Calculated properties

Formula	System	Functional	Remark	Result
single Zr atom on freestanding 1T-PtS₂ monolayer with two S vacancies at nearest sites on opposite faces	transition state for permeation through the layer	r2SCAN+rVV10	-	perpendicular distance from the mid-plane of the sheet 1.41 angstrom; net atomic charge of Zr from Bader analysis 1.81 e; Hirshfeld magnetic moment of Zr 0.00 μB; total magnetic moment 0.0 μB; minimum Zr–Pt distance 2.44 angstrom; minimum Zr–S distance 2.92 angstrom
one P atom on a free-standing hexagonal BN monolayer with one N atom and its three nearest neighbours removed and the 6 atoms at the pore edge replaced by O	at the penetration transition state	r2SCAN+rVV10	-	perpendicular distance to the sheet mid-plane 0.04 angstrom; net atomic charge of P from Bader analysis -0.01 e; magnetic moment in the PAW sphere of P 0.43 μB; shortest guest–sheet P–O distance 2.58 angstrom; shortest guest–sheet P–B distance 2.96 angstrom; maximum atomic displacement in the sheet 0.62 angstrom
one Br atom on free-standing monolayer h-BN with a four-atom hole (one N and its three neighbours) whose 6 rim atoms each carry one H	where it lands	r2SCAN+rVV10	-	perpendicular distance to the sheet mid-plane 2.58 angstrom; net atomic charge of Br from Bader analysis -0.30 e; magnetic moment in the PAW sphere of Br 0.45 μB; shortest guest–sheet Br–H distance 2.48 angstrom; shortest guest–sheet Br–N distance 2.79 angstrom; maximum atomic displacement in the sheet 0.42 angstrom
one H atom on free-standing monolayer h-BN with a four-atom hole (one N and its three neighbours) whose 6 rim atoms each carry one H	position: landing site	r2SCAN+rVV10	-	perpendicular distance to the sheet mid-plane 1.94 angstrom; net atomic charge of H from Bader analysis -0.01 e; magnetic moment in the PAW sphere of H 0.37 μB; shortest distance from the guest H to the sheet's H 2.15 Å; shortest guest–sheet H–B distance 2.76 angstrom; shortest guest–sheet H–N distance 2.77 angstrom
one In atom on free-standing monolayer 1H-MoS2 with two S vacancies, one in each face and as close as they can be, at 4% biaxial tension	at the transition state for passing through	r2SCAN+rVV10	the saddle is unconfirmed	perpendicular distance from the mid-plane of the sheet 1.31 angstrom; net atomic charge of In from Bader analysis 0.27 e; Hirshfeld magnetic moment of In 0.19 μB; total magnetic moment 3 μB; minimum In–Mo distance 2.71 angstrom; sheet deformation energy 2.49 eV
single Mn atom on suspended pristine single-layer h-BN, 2% biaxial tension applied	where the atom settles on the sheet	r2SCAN+rVV10	this method missed its lab check	perpendicular distance from the mid-plane of the sheet 3.44 angstrom
H (one atom) on suspended graphene containing a divacancy	position: landing site	r2SCAN+rVV10	-	perpendicular distance to the sheet mid-plane 1.28 angstrom; net atomic charge of H from Bader analysis 0.10 e; magnetic moment in the PAW sphere of H 0.00 μB; shortest guest–sheet H–C distance 1.10 angstrom; maximum atomic displacement in the sheet 0.35 angstrom; total spin magnetic moment 0.00 μB
one B atom on free-standing pristine monolayer 1H-MoS2	where it lands	r2SCAN+rVV10	bonds of the sheet break open	perpendicular distance to the sheet mid-plane 1.71 angstrom; net atomic charge of B from Bader analysis 1.22 e; magnetic moment in the PAW sphere of B 0.03 μB; shortest guest–sheet B–S distance 1.83 angstrom; shortest guest–sheet B–Mo distance 2.12 angstrom; maximum atomic displacement in the sheet 0.42 angstrom